{"formula": "scandium rhodium zinc boride (Sc₂Rh₅ZnB₂)", "sg": "P4/mbm", "case": "point defect Rh_Zn (q = 0), 40-atom cell", "xc": "HSE06 hybrid DFT", "density of states within about 0.4 eV of the Fermi energy [states/eV per atom]": 0.330}
{"formula": "AlB2-type CrB₂", "case": "point defect Ga_Cr, 1 in 8", "xc": "r2SCAN meta-GGA", "density of states within about 0.4 eV of the Fermi energy [states/eV per atom]": 0.343, "spin polarization ratio near the Fermi energy [%]": 44.74, "total magnetic moment per cell [Bohr magnetons]": 14.28, "maximum site-projected spin moment [Bohr magnetons]": 2.153}
{"formula": "intermetallic Y₃PdAl₅", "sg": "P31m", "case": "point defect Pd_Y (q = 0), 27-atom cell", "xc": "TPSS", "density of states within about 0.4 eV of the Fermi energy [states/eV per atom]": 0.463}
{"formula": "TiTaC", "sg": "R3m", "case": "neutral Ti-on-Ta antisite (site 1 of 2), 24-atom cell", "xc": "rMS-RPBEl", "density of states within about 0.4 eV of the Fermi energy [states/eV per atom]": 0.624}
{"formula": "intermetallic Mg₃Au", "sg": "P31m", "case": "point defect Ag_Au, 1 in 18", "xc": "HISS", "density of states within about 0.4 eV of the Fermi energy [states/eV per atom]": 0.239}
{"formula": "L12 Cu₃Au", "sg": "Pm-3m", "case": "point defect Na_Cu, 1 in 24", "xc": "r2SCAN meta-GGA", "density of states within about 0.4 eV of the Fermi energy [states/eV per atom]": 0.282}
{"formula": "VHfS₂TeSe", "case": "atomically thin sheet", "xc": "r2SCAN meta-GGA", "density of states within about 0.4 eV of the Fermi energy [states/eV per atom]": 0.389, "spin polarization ratio near the Fermi energy [%]": 70.74, "maximum site-projected spin moment [Bohr magnetons]": 1.485, "mixing enthalpy ΔH_mix with respect to HfVS₂Te₂ and HfVS₂Se₂ in the same 2D structure [meV/atom]": 0.943}
{"formula": "intermetallic ScCoGa₃", "sg": "Pm-3m", "case": "point defect Li_Ga (14-fold site), 1 in 18", "xc": "DFT (PBEsol)", "density of states within about 0.4 eV of the Fermi energy [states/eV per atom]": 0.497}
{"formula": "Y₂CuGeBi", "sg": "P6₃/mmc", "case": "point defect V_Y (q = 0), 30-atom cell", "xc": "HISS", "density of states within about 0.4 eV of the Fermi energy [states/eV per atom]": 0.275}
{"formula": "intermetallic PtAu₂Zn", "sg": "P4/mmm", "xc": "v2-sregTM", "density of states within about 0.4 eV of the Fermi energy [states/eV per atom]": 0.190}
{"formula": "Nb3VMo2Si4", "sg": "Amm2", "xc": "vdW-DF", "density of states within about 0.4 eV of the Fermi energy [states/eV per atom]": 0.691}
{"formula": "SrPt2ZnIn", "sg": "I-4m2", "case": "Cd substituting for Zn, 1 in 5", "xc": "HSE06 hybrid DFT", "density of states within about 0.4 eV of the Fermi energy [states/eV per atom]": 0.358}